{"compound": "vitreous SrTiO3", "system": "reaction Ti-O + HCl → Ti-Cl + H-O of one molecule with one Ti-O bond, typical 1.8 Å Ti–O bond, attacked Ti bonded to 4 O, leaving O to 1 Ti and 3 Sr at angles 109°, 114°, 124° to the bond, in the product", "method": "r2SCAN+rVV10", "remark": "a learned potential made the glass; other bonds change too; the molecule falls apart with no barrier; the attacked bond doesn't fully break", "Ti–O distance for the scissile bond (attacked to departing atom) [Å]": 2.00, "distance of the molecule's chlorine atom from the attacked titanium atom [Å]": 2.63, "d(Cl_molecule–H_transferred) [Å]": 2.16, "distance of the transferred hydrogen atom from the leaving oxygen atom [Å]": 0.97}